{"formula": "Al1 La2 Si2", "sg": "Immm", "xc": "GGA-PBEsol", "resistivity at 300 K [μΩ cm]": 60.6}
{"formula": "Hf4BN3", "sg": "Pm-3m", "xc": "r²SCAN", "resistivity at 300 K [μΩ cm]": 20.7}
{"formula": "N4 Nb1 Ta2 Ti1", "sg": "Pmm2", "case": "using the Ta₂NbVN₄ cell parameters", "xc": "GGA-PBEsol", "resistivity at 300 K [μΩ cm]": 22.8}
{"formula": "beryllium (Be)", "sg": "P6₃/mmc", "case": "[0001]–[112̄0] shear strain: +5.4%", "xc": "r²SCAN", "resistivity at 300 K [μΩ cm]": 3.4, "measured": "unstrained Be (P63/mmc): resistivity = 4 μΩ cm (298 K, conductivity)"}
{"formula": "In1 Pd1 Pt1", "sg": "C2/m", "xc": "GGA-PBEsol", "resistivity at 300 K [μΩ cm]": 7.6}
{"formula": "Cu6 Si1 Zn1", "sg": "P6̄m2", "xc": "r²SCAN", "resistivity at 300 K [μΩ cm]": 6.8}
{"formula": "Ti2TaC3", "sg": "Immm", "xc": "GGA-PBEsol", "resistivity at 300 K [μΩ cm]": 14.2}
{"formula": "MgZrIn6", "sg": "P4/mmm", "xc": "r²SCAN", "resistivity at 300 K [μΩ cm]": 24.6}